- tetragonal AlCu$_4$Mg$_3$ in No. 139: r2SCAN+SOC volume 14 Å³/atom
- rutile magnesium fluoride in No. 136, +3% biaxial strain in (110), no Poisson relaxation: CHGNet 0.3.0 (machine-learned potential) energy relative to the unstrained cell 12.32 meV/atom, mean in-plane stress, positive in tension 5.466 GPa